Computed values

* YMgCu4 [F-43m]: r²SCAN pressure coefficient of the highest-frequency mode 6.1 cm-1/GPa, mode Grüneisen parameter γ of the highest optical phonon 2.43, minimum Grüneisen coefficient of vibrational modes with wavenumbers of at least 50 cm-1 0.9, volumetric elastic modulus 102 GPa
* TaSeO5 [P1], CB electrons: HSE06+SOC thermopower at 300 K for a doping level of 1e+18 cm⁻³ -542 μV K⁻¹, thermopower at 300 K for a doping level of 1e+19 cm⁻³ -347 μV K⁻¹, thermopower at 300 K for a doping level of 1e+20 cm⁻³ -175 μV K⁻¹, thermopower at 300 K for a doping level of 1e+21 cm⁻³ -54 μV K⁻¹
* delafossite silver chromium dioxide: r2SCAN+U vibrational free energy F_vib at T = 50 K 66 meV/atom, vibrational free energy F_vib at T = 100 K 64 meV/atom, vibrational free energy F_vib at T = 200 K 54 meV/atom, vibrational free energy F_vib at T = 298 K 38 meV/atom, vibrational free energy F_vib at T = 600 K -50 meV/atom, vibrational free energy F_vib at T = 1000 K -222 meV/atom
* CuInMo2O8 [C2/c]: r²SCAN static dielectric constant ε_0 22